Calculated properties

Formula & Space group & Case & Functional & Cleaving energy [J/m^2] \\
\hline
GaGeTe & R-3m & sheet, 2 layers & PBE+D3(BJ) & 0.33 \\